{"formula": "Cs2PbTe2", "sg": "Ibam, no. 72", "xc": "r2SCAN", "net magnetization [μ_B/atom]": 0.0}